Simulation summary

- N2 V1 Zr1 (P4/mmm): AM05 density of electronic states g(E) within roughly 0.2 eV on either side of the Fermi level 0.745 states/eV per atom, average band velocity magnitude at E$_F$ 4.343 10⁵ m/s